Simulation summary

We ran DFT (r2SCAN) on Rh2In5 (space group C2/m, monoclinic) and found that its Fermi-level density of states is 0.28 per eV per atom.